First-principles data

When one CH4 molecule in densified amorphous SiO₂ network (diffusion bottleneck of a single cell, in an Si10O10 ring, centered 2.04 Å from the closest atom of the guest-free glass, closest contact d(H–O) = 2.18 Å) is calculated with r2SCAN+rVV10 (remark: not checked against measurements; the glass is a bond-switching model), the permeation activation energy EP (maximum along the most favorable pathway through the glass, measured from the free gas) is 2.02 eV, the overall diffusion barrier along the optimal minimum-energy path (MEP) through the glass, referenced to the lowest-energy site is 2.24 eV and the zero-point energy correction to the permeation barrier is 0.15 eV.
When one CO molecule in Si₂₇C₁₈O₄₅H₅₄ model of organosilicate glass (SiCOH) with a methyl-to-silicon ratio of 2:3 (bottleneck of one cell, d(center–nearest atom) = 1.86 Å in the unperturbed host, guest–host d_min = 2.24 Å for O···H) is calculated with PBE0-D3(BJ) on r2SCAN+rVV10 geometries (remark: not checked against measurements; the glass is a bond-switching model), the permeation activation energy EP (maximum along the most favorable pathway through the glass, measured from the free gas) is 0.48 eV and the overall diffusion barrier along the optimal minimum-energy path (MEP) through the glass, referenced to the lowest-energy site is 0.68 eV.
When one Xe atom in hydrogenated amorphous silicon carbonitride (a-SiCN:H, 39 at.% H, Si₃₆N₂₂C₂₈H₅₄ cell) (bottleneck of one cell, d(center–nearest atom) = 2.03 Å in the unperturbed host, guest–host d_min = 2.32 Å for Xe···H) is calculated with PBE0-D3(BJ) on r2SCAN+rVV10 geometries (remark: not checked against measurements; the glass is a bond-switching model), the permeation activation energy EP (maximum along the most favorable pathway through the glass, measured from the free gas) is 1.24 eV and the overall diffusion barrier along the optimal minimum-energy path (MEP) through the glass, referenced to the lowest-energy site is 1.15 eV.
When one HCl molecule in amorphous phosphosilicate with a 1:8 phosphorus-to-silicon atom ratio (represented by Si₃₂P₄O₇₄) (diffusion bottleneck of a single cell, in an Si8O8 ring, centered 2.17 Å from the closest atom of the guest-free glass, closest contact d(H–O) = 2.29 Å) is calculated with r2SCAN on r2SCAN+rVV10 geometries (remark: not checked against measurements; the glass is a bond-switching model; for the intact gas, which may also react with the glass), the permeation activation energy EP (maximum along the most favorable pathway through the glass, measured from the free gas) is 1.39 eV and the overall diffusion barrier along the optimal minimum-energy path (MEP) through the glass, referenced to the lowest-energy site is 1.59 eV.
When one H2 molecule in non-crystalline SiOCN with 11 atom % H (represented by Si₄₀O₄₀N₁₈C₁₀H₁₄) (one simulation cell's bottleneck, Si9N6O3 ring, centered 1.67 Å from the closest atom of the pristine glass, closest contact H···H = 1.83 Å) is calculated with r2SCAN on r2SCAN+rVV10 geometries (remark: not checked against measurements; the glass is a bond-switching model), the permeation activation energy EP (maximum along the most favorable pathway through the glass, measured from the free gas) is 0.31 eV and the overall diffusion barrier along the optimal minimum-energy path (MEP) through the glass, referenced to the lowest-energy site is 0.36 eV.
When one HCl molecule in a-Si₄O₅N₂ (closest guest–host pair H···O at 2.03 Å, in one cell's bottleneck, bounded by a ring of 8 Si, 4 N and 4 O and centred 1.86 Å from the nearest atom of the glass without the guest) is calculated with PBE0-D3(BJ) on r2SCAN+rVV10 geometries (remark: not checked against measurements; a learned potential made the glass; for the intact gas, which may also react with the glass), the permeation activation energy EP (maximum along the most favorable pathway through the glass, measured from the free gas) is 2.74 eV and the overall diffusion barrier along the optimal minimum-energy path (MEP) through the glass, referenced to the lowest-energy site is 3.01 eV.
We ran r2SCAN+rVV10 on one H2 molecule in amorphous SiBCN with 8% H (modelled as Si28B24N54C8H10) (at one cell's bottleneck, in a ring of 4 Si, 5 B and 9 N atoms, centred 1.78 Å from the nearest atom of the undisturbed glass, closest contact H to H 1.84 Å) (remark: not checked against measurements; the glass is a bond-switching model; for the intact gas, which may also react with the glass) and found that its permeation activation energy EP (maximum along the most favorable pathway through the glass, measured from the free gas) is 0.09 eV, its overall diffusion barrier along the optimal minimum-energy path (MEP) through the glass, referenced to the lowest-energy site is 0.27 eV and its zero-point energy correction to the permeation barrier is 0.09 eV.
When one NO molecule in a-SiN:H ([H] = 20 at.%, cell composition Si₄₄N₆₂H₂₆) (single-cell bottleneck, ring: 8 Si + 8 N, centre to nearest atom of unperturbed glass: 1.18 Å, shortest contact: N–N 1.94 Å) is calculated with r2SCAN on r2SCAN+rVV10 geometries (remark: not checked against measurements; the glass is a bond-switching model; the search can miss sites where the gas takes an electron or reacts; for the intact gas, which may also react with the glass; the gas is partly an ion, which semilocal DFT favours), the permeation activation energy EP (maximum along the most favorable pathway through the glass, measured from the free gas) is 1.59 eV and the overall diffusion barrier along the optimal minimum-energy path (MEP) through the glass, referenced to the lowest-energy site is 1.46 eV.
When one Kr atom in amorphous silicon oxycarbide with 9% C and no H (modelled as Si42C10O64) (at one cell's bottleneck, in a ring of 6 Si, 1 C and 5 O atoms, centred 1.8 Å from the nearest atom of the undisturbed glass, closest contact Kr to O 2.51 Å) is calculated with rev-vdW-DF2 on r2SCAN+rVV10 geometries (remark: not checked against measurements; the glass is a bond-switching model), the permeation activation energy EP (maximum along the most favorable pathway through the glass, measured from the free gas) is 4.11 eV and the overall diffusion barrier along the optimal minimum-energy path (MEP) through the glass, referenced to the lowest-energy site is 4.46 eV.
When one N2 molecule in amorphous HfSiO4 (at one cell's bottleneck, in a ring of 4 Hf, 2 Si and 6 O atoms, centred 1.96 Å from the nearest atom of the undisturbed glass, closest contact N to O 2.51 Å) is calculated with r2SCAN+rVV10 (remark: not checked against measurements; a learned potential made the glass), the permeation activation energy EP (maximum along the most favorable pathway through the glass, measured from the free gas) is 1.22 eV, the overall diffusion barrier along the optimal minimum-energy path (MEP) through the glass, referenced to the lowest-energy site is 1.70 eV and the zero-point energy correction to the permeation barrier is 0.06 eV.
We ran r2SCAN+rVV10 on one Ne atom in a-Si₃N₄ (diffusion bottleneck of a single cell, in an Si5N5 ring, centered 2.01 Å from the closest atom of the guest-free glass, closest contact d(Ne–N) = 2.23 Å) (remark: not checked against measurements; a learned potential made the glass) and found that its permeation activation energy EP (maximum along the most favorable pathway through the glass, measured from the free gas) is 2.85 eV, its overall diffusion barrier along the optimal minimum-energy path (MEP) through the glass, referenced to the lowest-energy site is 2.80 eV and its zero-point energy correction to the permeation barrier is 0.05 eV.
When one Ne atom in a-Al₂O₃ (diffusion bottleneck of a single cell, in an Al6O6 ring, centered 0.68 Å from the closest atom of the guest-free glass, closest contact d(Ne–O) = 2.17 Å) is calculated with r2SCAN on r2SCAN+rVV10 geometries (remark: not checked against measurements; a learned potential made the glass; bonds of the glass change), the permeation activation energy EP (maximum along the most favorable pathway through the glass, measured from the free gas) is 3.59 eV and the overall diffusion barrier along the optimal minimum-energy path (MEP) through the glass, referenced to the lowest-energy site is 3.30 eV.
When one Ar atom in a-AlN (bottleneck site of one supercell, within a ring formed by 6 Al and 6 N atoms, centred 1.91 Å from the closest atom of the undistorted network, shortest contact Ar···Al = 2.25 Å) is calculated with PBE0-D3(BJ) on r2SCAN+rVV10 geometries (remark: not checked against measurements; a learned potential made the glass; bonds of the glass change; a lower path may be missing), the permeation activation energy EP (maximum along the most favorable pathway through the glass, measured from the free gas) is 6.85 eV.
We ran rev-vdW-DF2 on r2SCAN+rVV10 geometries on one CO2 molecule in borophosphosilicate glass (BPSG) with 3 B and 2 P atoms per 14 Si atoms (Si₂₈B₆P₄O₇₅ cell) (bottleneck of one simulation box, ring composition Si6B2O8, nearest atom of the unperturbed glass 2.46 Å from the center, minimum guest–host separation r(O···O) = 2.51 Å) (remark: not checked against measurements; the glass is a bond-switching model) and found that its permeation activation energy EP (maximum along the most favorable pathway through the glass, measured from the free gas) is 1.02 eV and its overall diffusion barrier along the optimal minimum-energy path (MEP) through the glass, referenced to the lowest-energy site is 1.40 eV.
When one HF molecule in hydrogenated amorphous silicon carbonitride (a-SiCN:H, 21 at.% H, Si₄₆N₃₂C₂₆H₂₈ cell) (one simulation cell's bottleneck, Si9C4N5 ring, centered 1.35 Å from the closest atom of the pristine glass, closest contact H···H = 1.80 Å) is calculated with r2SCAN on r2SCAN+rVV10 geometries (remark: not checked against measurements; the glass is a bond-switching model; for the intact gas, which may also react with the glass), the permeation activation energy EP (maximum along the most favorable pathway through the glass, measured from the free gas) is 1.05 eV and the overall diffusion barrier along the optimal minimum-energy path (MEP) through the glass, referenced to the lowest-energy site is 1.65 eV.
When one He atom in a-Al₃O₃N is calculated with PBE0-D3(BJ) on r2SCAN+rVV10 geometries (remark: not checked against measurements; a learned potential made the glass), the activation energy for permeation, from the gas phase to the top of the easiest path through the glass (median of 5 cells) is 1.83 eV and the energy barrier for diffusion along the easiest path through the glass (highest point minus lowest-energy site, median of 5 supercells) is 1.54 eV.